Computed values

SiMe2(NMe2)2 adsorbed on hydroxylated monoclinic HfO2(001), with 7.6 bridging OH per nm², molecular adsorbate, areal density 0.95 nm⁻² | rev-vdW-DF2//r2SCAN+rVV10 (remark: not checked against measurements) | adsorption energy, negative when adsorption is favourable -0.91 eV
O2 on CO-precovered Ru(0001) (5.9 CO/nm²), simulation cell of 1.02 nm² in the surface plane | RPBE//rev-vdW-DF2 (remark: the same calculation in rev-vdW-DF2 missed its lab check on clean surfaces; an adsorbed state may be short-lived) | surface binding energy of the adsorbate, E_b (negative if bound) -1.30 eV
H2O(ads) on Cl-precovered Mo(110) with an Cl areal density of 8.9 × 10^14 cm⁻², simulation cell of 1.12 nm² in the surface plane | optB88-vdW//rev-vdW-DF2 (remark: the same calculation in rev-vdW-DF2 missed its lab check on clean surfaces) | surface binding energy of the adsorbate, E_b (negative if bound) -0.19 eV
clean TaC(100) with adsorbed SiH2Cl2, molecular adsorbate, areal density 0.78 nm⁻² | vdW-DF2 (remark: the same calculation in r2SCAN+rVV10 missed its lab check; at best metastable, as a reacted form is lower in r2SCAN+rVV10) | adsorption energy, negative when adsorption is favourable -1.11 eV
HN(CH3)2* on Pt(111) | RPBE//rev-vdW-DF2 (remark: the same calculation in rev-vdW-DF2 missed its lab check) | surface binding energy of the adsorbate, E_b (negative if bound) -0.48 eV | E_form (ref. CH4(g), NH3(g), H2(g)) 1.71 eV
Ni(EtCp)2 adsorbed on Al-terminated NiAl(100) | r2SCAN+rVV10//rev-vdW-DF2 (remark: the same calculation in rev-vdW-DF2 missed its lab check) | surface binding energy of the adsorbate, E_b (negative if bound) -2.14 eV | formation energy referenced to solid Ni and gas-phase CH4 and H2 14.49 eV
Rh(CH2CHCH2)(CO)2 adsorbed on Si-terminated MnP-type RhSi(011) (axes b < a < c) precovered with 3.8 N(CH3)2 per nm², simulation cell of 1.58 nm² in the surface plane | r2SCAN+rVV10//rev-vdW-DF2 (remark: the same calculation in rev-vdW-DF2 missed its lab check on clean surfaces) | surface binding energy of the adsorbate, E_b (negative if bound) -2.61 eV | ΔE_ads relative to the clean surface (positive = weaker adsorption) 0.54 eV
SiMe3Cl adsorbed on Si(111), with one OH on each top Si atom, molecular adsorbate, areal density 0.87 nm⁻² | HSE06-D3//r2SCAN+rVV10 (remark: not checked against measurements; an idealized termination) | adsorption energy, negative when adsorption is favourable -0.46 eV
CH3Cl on the Mo/Si-terminated (110) surface of tetragonal MoSi2 | optB88-vdW//rev-vdW-DF2 (remark: the same calculation in rev-vdW-DF2 missed its lab check) | surface binding energy of the adsorbate, E_b (negative if bound) -0.76 eV | E_form (ref. CH4(g), HCl(g), H2(g)) 0.07 eV
N2 adsorbed on Ir(111) precovered with 7.8 CO per nm², 1.03 nm² cell | rev-vdW-DF2 (remark: this method missed its lab check on clean surfaces) | surface binding energy of the adsorbate, E_b (negative if bound) -0.20 eV | ΔE_ads relative to the clean surface (positive = weaker adsorption) 0.42 eV
Ta(NMe2)5 adsorbed on hydroxylated bixbyite In2O3(111), with 3.4 bridging OH per nm², molecular adsorbate, areal density 0.56 nm⁻² | rev-vdW-DF2//r2SCAN+rVV10 (remark: not checked against measurements; the gap nearly closes, so it's sensitive to the cell and method; a bond of the surface opens) | adsorption energy, negative when adsorption is favourable -1.14 eV
SiH3CH3 on N(CH3)2-covered, Si-terminated NbSi2(10-12) (N(CH3)2 coverage 3.9 nm⁻²), simulation cell of 1.53 nm² in the surface plane | rev-vdW-DF2 (remark: this method missed its lab check on clean surfaces; an adsorbed state may be short-lived) | surface binding energy of the adsorbate, E_b (negative if bound) -0.30 eV
adsorbed SiCl4 on the Si-terminated (111) surface of C54-phase TiSi2 at a C6H6 precoverage of 1.7 nm⁻², simulation cell of 1.82 nm² in the surface plane | rev-vdW-DF2 (remark: this method missed its lab check on clean surfaces) | surface binding energy of the adsorbate, E_b (negative if bound) -0.51 eV
adsorbed NH2 on 4H-SiC(000-1):H with every surface C site bearing one H, molecular adsorbate, areal density 1.02 nm⁻² | ωB97M-V//r2SCAN+rVV10 (remark: not checked against measurements; at best metastable, as a reacted form is lower in r2SCAN+rVV10; a bond of the surface opens) | adsorption energy, negative when adsorption is favourable -0.40 eV
WOCl3 adsorbate on a tetragonal WSi2(112) slab with Si termination and a pre-existing O adlayer of 12.1 atoms nm⁻², simulation cell of 1.24 nm² in the surface plane | rev-vdW-DF2 (remark: this method missed its lab check on clean surfaces; the surface itself rearranges; the layer rearranges into a higher form than its reference, and a lower one may exist; an adsorbed state may be short-lived; may include a further rebuilding of the surface) | surface binding energy of the adsorbate, E_b (negative if bound) -0.59 eV | ΔE_ads relative to the clean surface (positive = weaker adsorption) 2.49 eV
SiCl4 adsorbed on Co/Si-terminated CoSi(100) precovered with 3.4 CO per nm², 1.17 nm² cell | RPBE//rev-vdW-DF2 (remark: the same calculation in rev-vdW-DF2 missed its lab check on clean surfaces) | surface binding energy of the adsorbate, E_b (negative if bound) 0.24 eV | ΔE_ads relative to the clean surface (positive = weaker adsorption) -0.02 eV
SiH2Cl2 on clean monoclinic ZrO2(001), molecular adsorbate, areal density 0.93 nm⁻² | rev-vdW-DF2//r2SCAN+rVV10 (remark: not checked against measurements; the surface is metastable, as it has a lower form; at best metastable, as a reacted form is lower in r2SCAN+rVV10; a bond of the surface opens) | adsorption energy, negative when adsorption is favourable -1.88 eV
CH3NCCH2 adsorbed on the Al/Cu-terminated (001) surface of η2-CuAl, indexed with b < c < a | rev-vdW-DF2 (remark: this method missed its lab check) | surface binding energy of the adsorbate, E_b (negative if bound) -2.78 eV | E_form (ref. CH4(g), NH3(g), H2(g)) 2.32 eV
SiMe4 adsorbed on bare β-Si3N4(0001), molecular adsorbate, areal density 0.67 nm⁻² | r2SCAN+rVV10 (remark: not checked against measurements; the surface is metastable, as it has a lower form; at best metastable, as a reacted form is lower in r2SCAN+rVV10) | adsorption energy, negative when adsorption is favourable -1.19 eV
RuH2(PF3)4 adsorbed on the Al-terminated RuAl(100) surface precovered with 14.9 Al atoms/nm², simulation cell of 1.61 nm² in the surface plane | rev-vdW-DF2 (remark: this method missed its lab check on clean surfaces; the layer is metastable) | surface binding energy of the adsorbate, E_b (negative if bound) -0.63 eV
HfCp(NMe2)3 adsorbed on hydroxylated wurtzite ZnO(0001), with 5.6 bridging OH per nm², molecular adsorbate, areal density 0.92 nm⁻² | r2SCAN+rVV10 (remark: not checked against measurements; partly dissociated, with a bond stretched by over 18%; the slab has an unscreened polarization field; a bond of the surface opens) | adsorption energy, negative when adsorption is favourable -2.43 eV
SiH3N(CH3)2/IrSi(011) (b < a < c setting, Si-terminated) with 7.6 Si/nm² preadsorbed, simulation cell of 1.57 nm² in the surface plane | optB88-vdW//rev-vdW-DF2 (remark: the same calculation in rev-vdW-DF2 missed its lab check on clean surfaces) | surface binding energy of the adsorbate, E_b (negative if bound) -1.02 eV
Si2Cl6 on CH2CHCH2-covered, Si-terminated CoSi2(111) (CH2CHCH2 coverage 5.4 nm⁻²), simulation cell of 1.12 nm² in the surface plane | optB88-vdW//rev-vdW-DF2 (remark: the same calculation in rev-vdW-DF2 missed its lab check on clean surfaces; the surface itself rearranges) | surface binding energy of the adsorbate, E_b (negative if bound) -0.84 eV | ΔE_ads relative to the clean surface (positive = weaker adsorption) -0.19 eV
SiH2Cl2 adsorbed on Si-terminated Mo3Si(110) precovered with 5.9 I per nm², 1.35 nm² cell | optB88-vdW//rev-vdW-DF2 (remark: the same calculation in rev-vdW-DF2 missed its lab check on clean surfaces; an adsorbed state may be short-lived) | surface binding energy of the adsorbate, E_b (negative if bound) -0.36 eV